Computed values

Task: estimate the r²SCAN+U result for AgF$_{8}$W (space group P4/nmm).
Answer: net magnetic moment μ 0.0 μB/atom